With rev-vdW-DF2, we obtain for MoO2Br2* on Mo3Si(110) (Si-terminated) with 7.4 Cl per nm² pre-adsorbed (surface cell area 1.35 nm²) (remark: the layer rearranges into a higher form than its reference, and a lower one may exist) a shortest bond from adsorbate O to surface Si of 1.67 Å, a longest Mo-Br bond length within the adsorbate of 2.45 Å and a longest Mo-O bond length within the adsorbate of 1.87 Å.
Calculations on interstitial H near the interface of pseudomorphic Al0.5Ga0.5N on GaN(0001) (5.1 Å into the GaN from interface 2, the N face, (000-1), of GaN against Al0.5Ga0.5N, bonded to 1 N at charge +1, bonded to 3 Ga at charge -1) with HSE06 (remark: one site in one model; its depth differs with its charge; this method missed its lab check; includes rebonding) yield a mass-weighted displacement ΔQ between the charge states (+1/-1) of 7.6 amu^½ Å.
Calculations on an O atom (neighbours Ga at 1.88 Å (which has 4 O), In at 2.04 Å (4 O), In at 2.07 Å (5 O); 2.35 Å from the defect) at an O vacancy (charge +2; the missing O was bonded to 2 In and 1 Ga; nearest metals In at 2.1 Å, In at 2.5 Å, Ga at 2.6 Å, Ga at 3.2 Å and Zn at 3.6 Å) in low-density amorphous structure of InGaZnO4 at 5.53 grams per cubic centimetre (convolved with a 1 eV broadening function, energies calibrated on the observed peak of ZnO) with r2SCAN with half a core hole (remark: such values missed their lab check; a learned potential made the glass; includes a lasting rearrangement of the glass) yield an onset of the O K-edge absorption (where the cross-section reaches 0.25 Mb) of 531.78 eV, a centroid of the O K-edge absorption (over 528 to 548 eV) of 538.80 eV, a peak energy of the O K-edge absorption (1st of 3 peaks) of 535.3 eV, a peak energy of the O K-edge absorption (2nd of 3 peaks) of 537.4 eV and a peak energy of the O K-edge absorption (3rd of 3 peaks) of 542.1 eV.
With LAK on r2SCAN geometries, we obtain for an O atom (bonded to 3 Ga; 2.85 Å from the defect) at an O vacancy (charge 0; the missing O was bonded to 3 Ga; nearest metals Ga at 1.4 Å, Ga at 1.6 Å, Ga at 2.0 Å, Ga at 2.8 Å and Zn at 3.1 Å) in a-GaZnO (Ga:Zn = 5:1) (remark: such values missed their lab check; a learned potential made the glass) a quadrupole coupling C_Q of ¹⁷O of 3.46 MHz.
Calculations on SiClF2* dissociation to SiClF* + F* over Si-terminated HfSi(210) (lattice constants b < c < a) with rev-vdW-DF2 (remark: not checked against measurements) yield a reaction energy (each species adsorbed separately) of 0.01 eV.
With rev-vdW-DF2, we obtain for the splitting of surface-bound Si2H6 into adsorbed SiH3SiH2 and one hydrogen adatom on the silicon-terminated (10-12) face of TaSi2 precovered with 6.5 iodine atoms per square nanometer (surface cell area 1.53 nm²) (remark: this method missed its lab check on clean surfaces' barriers; the surface itself rearranges; the layer rearranges into a higher form than its reference, and a lower one may exist; the search may have missed a lower arrangement of the layer; it binds differently on the clean surface; the clean surface's value is doubtful) an energy of the transition state less that on the clean surface, both relative to the gas of 2.09 eV.
With r2SCAN ΔSCF, we obtain for an In atom (with a share of the trapped electrons; neighbours O at 2.07, 2.19, 2.39, 2.43 and 2.49 Å; nearest metal Ga at 2.71 Å; 2.65 Å from the defect) at interstitial H (charge -1; as a hydroxyl; nearest metals Ga at 2.3 Å, Ga at 2.4 Å, In at 2.6 Å, In at 2.8 Å and Ga at 3.0 Å) in a-InGaO (In:Ga = 2:1) (remark: not checked against measurements; a learned potential made the glass; it may ionize in a larger cell; metals trap two of the electrons, and in HSE06 such forms are almost never as stable as charge +1; includes a lasting rearrangement of the glass; without the cell's charged background, about 0.2 eV higher per unit of positive charge) a core-level In 3d binding-energy shift (relative to its element's mean in the defect-free film) of -0.59 eV.
With DD-r2SCAN, we obtain for La_{Ca} in fluorite calcium difluoride (total magnetization (μB): 0 for q = +1, 1 for q = 0) (remark: such barriers missed their lab check, and real ones can be far lower) a Marcus capture barrier (electron capture at charge +1) of 0.00 eV.
With r2SCAN+rVV10//rev-vdW-DF2, we obtain for CoCp2 adsorbed on Al/Co-terminated CoAl(110) (remark: the same calculation in rev-vdW-DF2 missed its lab check on binding energies; the program warned about an electronic state; the slab's lower magnetic state isn't used) a harmonic free energy of adsorption at 10 Pa (200 °C) of -0.06 eV.
Calculations on the reaction AlCpCl2* → AlCl2* + (Cp)* on Al/Cu-terminated θ-CuAl2(101) with r2SCAN+rVV10//rev-vdW-DF2 (remark: this method puts whole depositions too far uphill) yield a reaction energy (each species adsorbed separately) of 0.18 eV.
With r2SCAN, we obtain for an O atom (bonded to 1 In and 3 Zn; 3.42 Å from the defect) at an O vacancy holding one H (charge +1; as H on metal; the missing O was bonded to 2 In and 2 Zn; nearest metals Zn at 1.9 Å, In at 2.3 Å, Zn at 2.6 Å, In at 2.7 Å and Zn at 3.1 Å) in a-InZnO (In:Zn = 1:2) (remark: not checked against measurements; a learned potential made the glass; without the cell's charged background, about 0.2 eV higher per unit of positive charge; with the core hole its sign may differ) an initial-state O 1s binding-energy shift (relative to its element's mean in the defect-free film) of 0.29 eV and an initial-state O 1s binding-energy shift (relative to the same atom without the defect) of 0.04 eV.
Calculations on the Si-Si bond of Si(OH)F-Si on an edge of an H-terminated ten-atom silicon cluster (a (100) surface model), oxidized by H2O2 in the presence of NH3 in water (microsolvated by 3 additional waters, 1 M etchant with its components preassociated, oxidation via a stepwise route) with B3LYP-D4/C-PCM (remark: this method missed its lab check; a lower path may exist) yield a Gibbs energy rise at 25 °C (between the two points that set ωB97M-V's barrier) of 46.8 kJ/mol.
With r2SCAN, we obtain for germanium(II) telluride (GeTe) (space group R3m, no. 160) (polar rhombohedral structure, in hydrostatic tension) a volume change (at 0.8% mean linear strain) of 2.4 %, a volume change (at 2% mean linear strain) of 6.1 %, a volume change (at 3% mean linear strain) of 9.1 %, a volume change (at 3.5% mean linear strain) of 10.6 %, a volume change (at 4% mean linear strain) of 12.0 % and a volume change (at 4.4% mean linear strain) of 13.3 %.
Calculations on Zr_{W} in tungsten mononitride (WN) (space group Pm-3m, no. 221) (chemical potentials bounded by the elemental phases or spontaneous vacancy formation, competing compounds not considered) with optB86b-vdW on r2SCAN geometries (remark: not checked against measurements) yield a solution energy (W-rich, Zr from bulk Zr) of -0.81 eV and a solution energy (N-rich, Zr from bulk Zr) of -1.90 eV.
With HISS, we obtain for interstitial H near the Al2O3/In-terminated InAs(001) interface (2.0 Å into the InAs from interface 2, the lower cation-terminated (001) face of InAs against Al2O3, bonded to 1 As at charge +1, bonded to 1 In at charge -1) (remark: one site in one model; includes a wider rearrangement of the stack; not converged with the cell's size; the same calculation in HSE06 missed its lab check) an effective correlation energy U (charge 0) of -1.31 eV.
Calculations on Ga_{P} in zinc blende gallium monophosphide (space group F-43m, no. 216) (total magnetization (μB): 2 for q = 0, 1 for q = -1) with HISS (remark: the spin is unsure; such values missed their lab check) yield a relaxation energy (charge 0, from the geometry of charge -1) of 0.29 eV, a Huang Rhys factor (charge 0, from the geometry of charge -1) of 14, an effective phonon energy (charge 0, along the 0/-1 configuration coordinate) of 20 meV, a relaxation energy (charge -1, from the geometry of charge 0) of 0.34 eV, a Huang Rhys factor (charge -1, from the geometry of charge 0) of 14 and an effective phonon energy (charge -1, along the 0/-1 configuration coordinate) of 24 meV.
With r2SCAN, we obtain for an O vacancy near the interface of orthorhombic HfO2(100) on amorphous Al2O3 (4.2 Å into the amorphous Al2O3 from interface 1, at a site bonded to 3 Al) (remark: one site in one model; not converged with the cell's size; a lower structure may be missing; the same calculation in HSE06 missed its lab check) a transition level above valence band of orthorhombic HfO2 (+2/0) of 3.03 eV.
With r2SCAN on HSE06 geometries, we obtain for the La_{Hf}–W_{Hf} center in monoclinic hafnium(IV) oxide (charge 0, spin 1/2, about C1 symmetry, nucleus: O with 3 Hf at 2.09 to 2.39 Å, 1 W at 2.17 Å and 1 O at 2.32 Å, 2.17 Å from the atom with the most spin) a net spin on the atom (in its Voronoi cell) of 0.026 electrons.
Calculations on the V_C–Cl complex in columbium carbide (NbC) (space group Fm-3m, no. 225) (Cl coordination: 6 Nb + 12 C) with PBEsol on rescaled r2SCAN geometries (remark: not checked against measurements; the small cell strains the interstitial, raising its energy) yield a binding energy of interstitial Cl to the vacancy (positive if they attract, without zero-point energy) of 4.70 eV and a binding energy of interstitial Cl to the vacancy (positive if they attract, with zero-point energy from r2SCAN) of 4.70 eV.
With r2SCAN, we obtain for an O atom (bonded to 2 In, 1 Ga and 1 Zn; 2.77 Å from the defect) at an O vacancy with one H 3.7 Å away (charge -1; as H on metal; the missing O was bonded to 1 In, 1 Ga and 2 Zn; the metals nearest to the vacant site are Zn at 1.6 Å, In at 2.0 Å, In at 2.2 Å, Zn at 2.3 Å and Ga at 3.0 Å) in amorphous 4:2:3 indium-gallium-zinc oxide (remark: such values missed their lab check; a learned potential made the glass; it may ionize in a larger cell; metals trap two of the electrons, and in HSE06 such forms are almost never as stable as charge +1) a quadrupole coupling C_Q of ¹⁷O of 1.90 MHz and a field-gradient asymmetry η of 0.63.
Calculations on Ca on Si's site in 4H-SiC (space group P63mc) (4H polytype, charge 0, spin 1, on the quasi-cubic site of Si, about Cs symmetry, nucleus: C with 3 Si at 1.84 to 1.86 Å and 1 Ca at 2.24 Å, with the most spin, mean of 2 alike) with r2SCAN on HSE06 geometries (remark: in a test radical the isotropic part was over 25% off the all-electron value) yield an isotropic ¹³C hyperfine coupling a of 50.1 MHz and an axial ¹³C hyperfine coupling b (A∥ = a + 2b) of 28.3 MHz.
Calculations on Ca on Ga's site next to Cd on Ga's site in wurtzite GaN (space group P63mc) (charge +1, spin 3/2, about C1 symmetry, nucleus: Cd with 4 N at 2.12 to 2.17 Å, part of the defect, 4.01 Å from the atom with the most spin) with r2SCAN on HSE06 geometries (remark: a state with opposed spins is lower; the ground state is unsure) yield a net spin on the atom (in its Voronoi cell) of 0.060 electrons.
With r2SCAN ΔSCF on r2SCAN+rVV10 geometries, we obtain for an O atom (in CrHO3; bonded to Cr; one of 2 alike) of the adsorbed product of the step O-CrO2Cl* + H2O → O-CrO2(OH)* + HCl (earlier: CrO2Cl2 binds at O-H and loses Cl as HCl) on (101) surface of α-cristobalite SiO2 with a single-silanol density of 4.9 nm⁻² (coverage = 0.61/nm2) (remark: not checked against measurements; the product may have lower forms) an initial-state part of the O 1s shift (relative to O bonded to Cr in gaseous CrO2Cl2) of -0.90 eV.
Calculations on the C_{B}–S_{N} center in boron nitride (BN) (space group F-43m, no. 216) (charge +1, C3v symmetry, atom: the defect's C, with 3 N and 1 S as neighbours) with PBEsol at r2SCAN's lattice yield a single-atom (Einstein) wavenumber (stiffest axis, with all other atoms held) of 979 cm-1.
Calculations on gaseous Hf(NH2)2 (name: diamidohafnium) with binary-encounter-Bethe (BEB) theory on G0W0 levels//ωB97X-D3(BJ) (remark: not checked against measurements; the spin-orbit correction may lower a closed shell slightly too much) yield a peak total electron-impact ionization cross section of 12.1 Å² and an electron energy at the peak of the ionization cross section of 61 eV.
Calculations on O-precovered Ru(0001) (9.8 O per nm²) with adsorbed (CH3)2NNH2 (surface cell area 1.02 nm²) with rev-vdW-DF2 yield a net Bader charge on the adsorbate of 0.34 e, a work function change on adsorption of -1.70 eV and a highest harmonic wavenumber of the adsorbate of 3353 cm-1.
Calculations on the reaction Si-O + H2S → Si-SH + H-O of one molecule with one Si-O bond in Si2N2O glass (3-bond average, typical sites) with PBE0-D3(BJ) on r2SCAN+rVV10 geometries (remark: barely checked against measurements; a learned potential made the glass; probably about 0.2 eV too low, to judge by coupled cluster on molecules; at some sites the attacked bond doesn't fully break; includes the molecule's move from another atom, where it may react more easily; at some sites a higher saddle may lie on the way) yield an activation barrier (from the molecule's lowest state beside the bond) of 2.25 eV.
Calculations on the reaction O-H* + SiH3Cl → O-SiH3* + HCl (first ligand exchange) on (0001) surface of α-Al2O3, hydroxylated with 15.3 bridging OH per nm² (1.37 nm² supercell) with HSE06-D3(BJ)//r2SCAN+rVV10 (remark: not checked against measurements) yield an adsorption energy before reaction (negative if bound) of -0.54 eV, a reaction energy (from the separated reactants to the separated products) of -0.09 eV and a reaction energy (from the separated reactants to the separated products, at the best site found) of -0.29 eV.
With optB86b-vdW on r2SCAN geometries, we obtain for Ag migration by the vacancy mechanism in ZrC (space group Fm-3m) (on Zr's site, paired with a vacancy of Zr) (remark: the same calculation in r2SCAN missed its lab check; a lower resting form isn't counted; an upper bound; a lower path may be missing) an activation energy of diffusion at a fixed vacancy concentration of 1.17 eV.
With DD-PBE0 on HSE06 geometries, we obtain for the B_{Si}–Mg_{Si} center in β-trisilicon tetranitride (space group P63/m, no. 176) (charge -2, spin 1/2, about Cs symmetry, nucleus: Mg with 4 N at 1.93 to 2.00 Å, part of the defect, 2.0 Å from the atom with the most spin) (remark: the isotropic part lacks core polarization) an isotropic ²⁵Mg hyperfine coupling a of 3.56 MHz and an axial ²⁵Mg hyperfine coupling b (A∥ = a + 2b) of -0.15 MHz.
Calculations on the reaction Al(N(CH3)2)3* → Al(N(CH3)2)2* + N(CH3)2* on Al/Cu-terminated η2-CuAl(001) (axes b < c < a) with r2SCAN+rVV10//rev-vdW-DF2 (remark: the same calculation in rev-vdW-DF2 missed its lab check) yield an activation barrier from the adsorbed reactant of 1.09 eV and an energy of the transition state relative to the gas-phase reactant of -2.20 eV.
With HSE06, we obtain for Ni_{C} in cubic diamond (carbon) (charge -1, spin 3/2, about Td symmetry, nucleus: C with 4 C at 1.50 to 1.55 Å, 2.56 Å from the atom with the most spin, mean of 12 alike) a principal ¹³C hyperfine value (smallest in size) of 0.12 MHz, a principal ¹³C hyperfine value (middle in size) of -2.14 MHz, a principal ¹³C hyperfine value (largest in size) of -2.72 MHz and a core-polarization part of the isotropic ¹³C hyperfine coupling of 0.21 MHz.